Task: estimate the r2SCAN meta-GGA result for an O atom (bonded to 1 In and 2 Ga; 3.01 Å from the defect) at interstitial H (charge -1; as a hydroxyl; nearest metals Ga at 2.2 Å, Ga at 2.3 Å, Ga at 2.6 Å, Zn at 2.7 Å and Ga at 2.8 Å) in a-InGaZnO$_4$ (cooling rate 270 K/ps) (remark: such values missed their lab check; a learned potential made the glass; metals trap two of the electrons, and in HSE06 such forms are almost never as stable as charge +1; includes a lasting rearrangement of the glass).
Answer: ¹⁷O NMR quadrupolar coupling parameter C_Q 5.66 MHz and electric field gradient asymmetry parameter 0.17